DFT results

PBE predicts that In3AlGa2N6 (Cm, monoclinic) has an electron effective mass m* of 0.09 m_0.
r2SCAN predicts that the (110) surface of LuNbO4 (I41/amd) (7.6 Å film) has an ionization potential of 7.7 eV.
r2SCAN predicts that a neutral zirconium vacancy defect (Vac_Zr) (site 1 of 4) in HfZr7N8 (C2/m, monoclinic) (supercell of 32 atoms) has a D(E) averaged from about 0.4 eV below to about 0.4 eV above E_F of 0.264 states/eV per atom.
PBE+D3(BJ) predicts that BaHgO2 (R-3m, rhombohedral) (remark: doubtful: it includes the strain energy of another functional's geometry) has an E_form of -1.7 eV atom⁻¹.
PBEsol gives the (001) surface of CrB-type ScSi (Cmcm) (10.9 Å film) a D(E) averaged from about 0.2 eV below to about 0.2 eV above E_F of 0.546 states/eV per atom.
PBEsol+D3 gives an aluminum nitride(110) slab (F-43m, cubic) (film thickness 4.7 Å) (remark: doubtful: it includes the strain energy of another functional's geometry) a specific surface energy of 2.9 J/m².
PBE+D3(BJ) predicts that a sheet of silicon disulfide (P4_2/nmc, tetragonal) (N = 4 layers) has an ionization potential of 5.5 eV.
PBE predicts that a FeCoB2(010) slab (Amm2, orthorhombic) (film thickness 5.7 Å) has an average nearest-neighbor distance ⟨d_NN⟩ of 1.923 angstrom, a vertical distance between the film's topmost and bottommost nuclei of 4.263 angstrom and a minimum distance between any two atoms of 1.769 angstrom.
r2SCAN gives a wurtzite aluminum arsenide(10-10) slab (P6_3mc, hexagonal) (film thickness 3.5 Å) an average nearest-neighbor distance ⟨d_NN⟩ of 2.384 angstrom, a vertical distance between the film's topmost and bottommost nuclei of 1.656 angstrom and a minimum distance between any two atoms of 2.384 angstrom.
r2SCAN predicts that CdMg2ZnO4 (Pm, monoclinic) has a cell parameter a of 5.317 angstrom, a b-axis lattice constant of 3.322 angstrom and a unit-cell parameter c of 5.830 angstrom.
PET-OMat-S (machine-learned potential) predicts that an aluminum dopant on a germanium site (Al_Ge) in Ti4Si3Ge (Fmmm, orthorhombic) (1 in every 4 substituted) has a ΔE_sub of 0.0 eV.
PBE+D3(BJ) gives a sheet of SnZnSe2 (R3m, rhombohedral) (N = 2 layers) (remark: doubtful) an ionization potential of 4.6 eV.
PW91 gives a CoFe(010) slab (Cmmm, orthorhombic) (film thickness 6.0 Å) a D(E) averaged from about 0.2 eV below to about 0.2 eV above E_F of 0.896 states/eV per atom, a spin polarisation of the electronic states near the Fermi level of -56.55 % and a maximum atom-resolved spin moment of 2.688 μB.
r2SCAN gives a neutral boron interstitial (B_i) in cubic strontium disilicide (supercell of 24 atoms) a maximum host-atom displacement Δr_max of 0.723 angstrom.
PBEsol gives Sc4AsP3 (Pm-3m, cubic) a shear sound speed (polycrystalline) of 4.063 km s⁻¹ and a θ_D from the mean sound velocity of 506.8 K.
PBEsol predicts that a neutral tin vacancy defect (Vac_Sn) in Fe3Sn (P6_3/mmc, hexagonal) (supercell of 24 atoms) has an average outward movement of the atoms coordinating the defect site of -0.069 angstrom and a maximum host-atom displacement Δr_max of 0.086 angstrom.